Simulation summary

Q: What does LAK on r2SCAN geometries give for an O atom (bonded to 1 In and 3 Zn; 3.70 Å from the defect) at an O vacancy holding two H (charge +2; as one H on metal and a hydroxyl; the missing O was bonded to 3 In and 1 Zn; nearest metals Zn at 2.1 Å, In at 2.1 Å, In at 2.2 Å, In at 2.7 Å and Zn at 2.8 Å) in amorphous indium-zinc oxide (1:3 In:Zn) (remark: such values missed their lab check; a learned potential made the glass)?
A: The C_Q (e²qQ/h) of ¹⁷O is 1.53 MHz.

Task: estimate the LAK on r2SCAN geometries result for an O atom (bonded to 1 Ga and 2 Zn; 3.25 Å from the defect) at interstitial H (charge +1; as a hydroxyl; nearest metals Ga at 2.4 Å, Zn at 2.5 Å, Ga at 2.7 Å, Ga at 3.4 Å and Zn at 3.5 Å) in low-density amorphous structure of InGaZnO4 at 5.24 grams per cubic centimetre (remark: such values missed their lab check; a learned potential made the glass).
Answer: C_Q (e²qQ/h) of ¹⁷O 4.57 MHz

Task: estimate the HSE06 on r2SCAN geometries result for an O atom (bonded to 2 In and 1 Zn; 2.86 Å from the defect) at interstitial H (charge +1; as a hydroxyl; nearest metals Ga at 2.4 Å, Zn at 2.5 Å, Ga at 2.9 Å, In at 3.0 Å and In at 3.0 Å) in amorphous In-Ga-Zn oxide (In:Ga:Zn = 1:3:2) (remark: such values missed their lab check; a learned potential made the glass).
Answer: C_Q (e²qQ/h) of ¹⁷O 6.55 MHz

Task: estimate the r2SCAN with semicore states result for an O atom (bonded to 4 In at 2.05 to 2.41 Å) in amorphous In-Ga-Zn-O (In:Ga:Zn = 10:1:1) (defect-free, melt-quenched sample 2) (remark: such values missed their lab check; a learned potential made the glass).
Answer: C_Q (e²qQ/h) of ¹⁷O 2.03 MHz

Q: What does HSE06 on r2SCAN geometries give for an O atom (bonded to 2 In and 2 Zn at 1.98 to 2.17 Å) in amorphous In-Ga-Zn-O (In:Ga:Zn = 3:1:2) (defect-free, melt-quenched sample 3) (remark: such values missed their lab check; a learned potential made the glass)?
A: The C_Q (e²qQ/h) of ¹⁷O is -2.88 MHz.

Q: What does r2SCAN with semicore states give for an O atom (bonded to 2 In and 2 Zn at 1.96 to 2.23 Å) in amorphous In-Ga-Zn-O (In:Ga:Zn = 3:1:1) (defect-free, melt-quenched sample 2) (remark: such values missed their lab check; a learned potential made the glass)?
A: The C_Q (e²qQ/h) of ¹⁷O is 2.98 MHz.

Q: What does r2SCAN with semicore states give for an O atom (bonded to 2 In and 2 Zn at 2.02 to 2.25 Å) in amorphous In-Ga-Zn-O (In:Ga:Zn = 5:1:6) (defect-free, melt-quenched sample 1) (remark: such values missed their lab check; a learned potential made the glass)?
A: The C_Q (e²qQ/h) of ¹⁷O is -2.23 MHz.

Task: estimate the HSE06 on r2SCAN geometries result for an O atom (bonded to 2 Ga and 2 Zn; 3.48 Å from the defect) at interstitial H (charge -1; as a hydroxyl; nearest metals Zn at 2.5 Å, In at 2.6 Å, Ga at 2.6 Å, Zn at 2.6 Å and Zn at 2.7 Å) in amorphous In-Ga-Zn oxide (In:Ga:Zn = 2:1:2) (remark: such values missed their lab check; a learned potential made the glass; it may ionize in a larger cell; metals trap two of the electrons, and in HSE06 such forms are almost never as stable as charge +1).
Answer: C_Q (e²qQ/h) of ¹⁷O 1.75 MHz

Q: What does r2SCAN meta-GGA give for an O atom (bonded to 1 In and 2 Ga at 1.87 to 2.13 Å) in amorphous In-Ga oxide (In:Ga = 1:5) (defect-free, quenched sample 2) (remark: such values missed their lab check; a learned potential made the glass)?
A: The C_Q (e²qQ/h) of ¹⁷O is 6.53 MHz and the EFG asymmetry parameter η is 0.12.

Task: estimate the HSE06 on r2SCAN geometries result for an O atom (bonded to 4 In; 3.56 Å from the defect) at interstitial H (charge +1; as a hydroxyl; nearest metals In at 2.5 Å, In at 2.6 Å, In at 2.8 Å, In at 2.9 Å and In at 2.9 Å) in amorphous indium-gallium oxide (3:1 In:Ga) (remark: such values missed their lab check; a learned potential made the glass).
Answer: C_Q (e²qQ/h) of ¹⁷O -2.88 MHz

Task: estimate the LAK on r2SCAN geometries result for an O atom (bonded to 2 Ga and 1 Zn; 3.61 Å from the defect) at interstitial H (charge -1; as H on metal; nearest metals Zn at 1.6 Å, In at 2.3 Å, In at 2.6 Å, Ga at 3.4 Å and In at 3.6 Å) in amorphous In-Ga-Zn-O (In:Ga:Zn = 2:2:1) (remark: such values missed their lab check; a learned potential made the glass; usually not the lowest form at this charge).
Answer: C_Q (e²qQ/h) of ¹⁷O 4.55 MHz

Q: What does HSE06 on r2SCAN geometries give for an O atom (bonded to 4 Zn; 2.08 Å from the defect) at interstitial H (charge +1; as a hydroxyl; nearest metals Zn at 2.3 Å, Zn at 2.4 Å, Zn at 2.5 Å, Zn at 2.6 Å and In at 2.7 Å) in amorphous In-Ga-Zn-O (In:Ga:Zn = 1:1:4) (remark: such values missed their lab check; a learned potential made the glass)?
A: The C_Q (e²qQ/h) of ¹⁷O is 2.05 MHz.

Q: What does HSE06 on r2SCAN geometries give for an O atom (bonded to 2 Ga and 1 Zn at 1.86 to 2.06 Å) in amorphous In-Ga-Zn-O (In:Ga:Zn = 1:2:1) (defect-free, melt-quenched sample 1) (remark: such values missed their lab check; a learned potential made the glass)?
A: The C_Q (e²qQ/h) of ¹⁷O is 3.79 MHz.

Q: What does r2SCAN meta-GGA give for an O atom (bonded to 4 In; 2.87 Å from the defect) at interstitial H (charge -1; as a hydroxyl; nearest metals Zn at 2.4 Å, In at 2.6 Å, In at 2.7 Å, In at 2.7 Å and In at 2.8 Å) in amorphous In-Ga-Zn-O (In:Ga:Zn = 5:1:3) (remark: such values missed their lab check; a learned potential made the glass; it may ionize in a larger cell; metals trap two of the electrons, and in HSE06 such forms are almost never as stable as charge +1)?
A: The C_Q (e²qQ/h) of ¹⁷O is -2.84 MHz and the EFG asymmetry parameter η is 0.36.

Q: What does r2SCAN meta-GGA give for an O atom (bonded to 1 In, 2 Ga and 1 Zn at 1.84 to 2.44 Å) in amorphous In-Ga-Zn-O (In:Ga:Zn = 2:1:1) (defect-free, melt-quenched sample 2) (remark: such values missed their lab check; a learned potential made the glass)?
A: The C_Q (e²qQ/h) of ¹⁷O is -3.43 MHz and the EFG asymmetry parameter η is 0.80.

Task: estimate the HSE06 on r2SCAN geometries result for an O atom (bonded to 4 In; 3.74 Å from the defect) at interstitial H (charge -1; as H on metal; nearest metals In at 1.9 Å, In at 2.0 Å, Ga at 2.8 Å, In at 3.0 Å and In at 3.1 Å) in amorphous In-Ga-Zn-O (In:Ga:Zn = 4:1:1) (remark: such values missed their lab check; a learned potential made the glass; usually not the lowest form at this charge).
Answer: C_Q (e²qQ/h) of ¹⁷O -2.96 MHz